Calculated properties

P42/nmc tetragonal ZrO2 containing 12.5% cerium on the metal sites, on a (111) polar-phase template at +2% epitaxial strain, in its own energetically favored orientation, one Zr28Ce4O64 quasirandom configuration by r²SCAN+rVV10 (remark: the tetragonal cell is distorted, and is tetragonal only on average) => effective coordination number of Ce 7.4, mean bond length of Ce 2.304 Å
CH3-terminated Si(111), one impact of a neutral 25 eV Ar atom, 0° incidence, line of flight 1.03 Å from a H atom sitting 2.3 Å above the top and 1.30 Å from another H atom sitting 2.3 Å above the top, T_slab = 0 K, depths below the topmost host atom (negative above) by r²SCAN molecular dynamics (remark: one trajectory, not a mean) => kinetic energy of the slab (at 1.2 fs) 0.00 eV, kinetic energy of the slab (at 7.1 fs) 0.00 eV, kinetic energy of the slab (at 13.1 fs) 0.09 eV, kinetic energy of the slab (at 19.4 fs) 0.98 eV, kinetic energy of the slab (at 26.2 fs) 2.98 eV, kinetic energy of the slab (at 33.6 fs) 6.75 eV